{"formula": "LuCl3", "sg": "Pnma", "xc": "r2SCAN+D4", "net magnetization [μB per atom]": 0.00}